First-principles data

Within HSE, a Li$_{Zn}$ center in IGZO (P2/m) (ordered cation sublattice, most stable configuration taken separately for each charge state) (remark: the supercell may bias an open shell's anisotropy; not checked against measurements) is found to have a change in formation energy at a hydrostatic volume change of -1.5% (charge +1, Fermi level at the valence band top) of 38 meV, a change in formation energy at a hydrostatic volume change of +1.5% (charge +1, Fermi level at the valence band top) of -48 meV, a change in formation energy at -2% biaxial strain in the (001) plane (charge +1, Fermi level at the valence band top) of -72 meV, a change in formation energy at +2% biaxial strain in the (001) plane (charge +1, Fermi level at the valence band top) of 88 meV, a change in formation energy at -1% strain under uniaxial stress along [100] (charge +1, Fermi level at the valence band top) of -2 meV and a change in formation energy at +1% strain under uniaxial stress along [100] (charge +1, Fermi level at the valence band top) of 0 meV.
Within HSE, a N$_{C}$-O$_{i}$ pair in 4H-silicon carbide (P6$_3$mc) (global-minimum configuration found for each charge state) (remark: not checked against measurements) is found to have a change in formation energy at a hydrostatic volume change of -1.5% (charge -1, Fermi level at the valence band top) of 156 meV, a change in formation energy at a hydrostatic volume change of +1.5% (charge -1, Fermi level at the valence band top) of -152 meV, a change in formation energy at -2% biaxial strain in the (001) plane (charge -1, Fermi level at the valence band top) of 293 meV, a change in formation energy at +2% biaxial strain in the (001) plane (charge -1, Fermi level at the valence band top) of -513 meV, a change in formation energy at -1% strain under uniaxial stress along [100] in the most favourable orientation (charge -1, Fermi level at the valence band top) of 4 meV and a change in formation energy at +1% strain under uniaxial stress along [100] in the most favourable orientation (charge -1, Fermi level at the valence band top) of -120 meV.